Simulation summary

When monoclinic Ga$_4$SiO$_8$ in C2/m is calculated with HSE06, the shortest distance between two atoms is 1.717 Å. We ran HSE06 on Cd3SSeTe in Cc and found that its shortest distance between two atoms is 2.548 Å.